GGA-PBEsol predicts that Ga at the Cu position in intermetallic CoRuCuAl [I-4m2] (1 of 8 replaced) has a lattice parameter a of 3.715 Å, a lattice constant c of 7.119 Å, an average nearest-neighbor distance at the 12-coordinate dopant site of 2.611 Å and a change in average atomic volume of 0.675 %. rev-vdW-DF2 gives As at the Se position in 2H-WSe2 [P63/mmc] (1 of 16 replaced) a lattice parameter a of 3.313 Å, a lattice constant c of 12.91 Å, an average nearest-neighbor distance at the 3-coordinate dopant site of 2.538 Å and a change in average atomic volume of -0.770 %.